inverse spinel magnesium orthostannate [No. 74], at T = 600 K / r2SCAN / cubic forces at classical thermal displacements percent of harmonic 22 / four phonon percent of heat carrying phonons scattering 6 / tunnelling percent of conductivity 6
monoclinic Ba2YS3 (barium yttrium sulfide) [No. 12], at T = 300 K / r2SCAN+rVV10 / cubic forces at classical thermal displacements percent of harmonic 18 / four phonon percent of heat carrying phonons scattering 7 / tunnelling percent of conductivity 2